DFT results

When polar orthorhombic (Pca21) HfO2 with uncompensated vacancies on 1.56% of the O sites (stress-free, Hf32O63 cell, uniform polarization reversal with oxygen crossing the cation planes, through Pbcm) is calculated with HSE06 on r²SCAN+rVV10 geometries (remark: not checked against measurements), the polarization switching barrier is 191.7 meV per formula unit.
We ran PBEsol on Ce-substituted Pca2₁ HfO2, 6.25% of cation sites (zero pressure, single Hf30Ce2O64 SQS realization, uniform (no nucleation or domain walls) switching via Pbcm with through-plane O displacement past the cations) (remark: not checked against measurements) and found that its polarization switching barrier is 164.2 meV per formula unit, its reaction energy of polarization switching, E_final − E_initial, without dopant rearrangement is -0.1 meV per formula unit and its half the switched polarization along c is 69.3 μC/cm2.
We ran LDA on indium-doped wurtzite GaN (33.3% of cation sites) ((0001) layer, +2% biaxial strain, one quasi-random Ga32In16N48 structure, lowest polarization-inversion path found with no constraint on the path, 48 formula units) (remark: not checked against measurements) and found that its polarization switching barrier is 100.6 meV per formula unit.
We ran PBEsol on polar orthorhombic ZrO2 (space group Pca2_1) with 12.5% of the cations replaced by Nb and 6.25% of the anions replaced by N (unstressed, one Zr28Nb4O60N4 SQS, uniform polarization inversion, polar → tetragonal → reversed polar) (remark: not checked against measurements; the tetragonal structure is distorted) and found that its polarization switching barrier is 42.8 meV per formula unit, its reaction energy of polarization switching, E_final − E_initial, without dopant rearrangement is -0.5 meV per formula unit and its half the switched polarization along c is 55.3 μC/cm2.